Simulation summary

Compound & Case & Theory & Remark & Energy of the transition state less that on the clean surface, both relative to the gas [eV] \\
\hline
cleavage of CH3CH(CH3)OH* into CH3CH(CH2)OH* and H* on the (0001) face of ruthenium predosed with 3.1 Me-amd per square nanometre & 1.59 nm² cell, Me-amd: N,N'-dimethylacetamidinate & r2SCAN+rVV10//rev-vdW-DF2 & the same calculation in rev-vdW-DF2 missed its lab check on clean surfaces' barriers; the barrier may be too high, as the path starts above the reactants' lowest state; it binds differently on the clean surface; the clean surface's cell may differ in width & 1.22 \\
fragmentation of surface-bound SiH3CH3 into CH3 and SiH3 adsorbates on Si-terminated Mo3Si(110) after preadsorption of 8.9 × 10¹⁴ Cl atoms/cm² & supercell area of 1.35 nm² & RPBE//rev-vdW-DF2 & the layer rearranges into a higher form than its reference, and a lower one may exist; it binds differently on the clean surface & 4.20 \\